crystal  space group  case  functional  ²⁷Al nuclear quadrupole coupling constant (NQCC) [MHz]  asymmetry of the EFG tensor  Voronoi spin population of the atom [electrons]  s-projected spin magnetization within the atom's PAW sphere [electrons]  atomic p spin population ρ<sub>p</sub> (PAW sphere) [electrons]  d-orbital spin population in the atom's PAW sphere [electrons]
α-aluminium oxide  R-3c  (N<sub>O</sub> + V<sub>Al</sub>) complex, charge -1, spin 1/2, about C1 symmetry, nucleus: Al with 5 O at 1.82 to 2.02 Å and 1 N at 2.00 Å, 2.0 Å from the atom with the most spin  HSE  3.33  0.53  0.000  -0.002  -0.003  0.001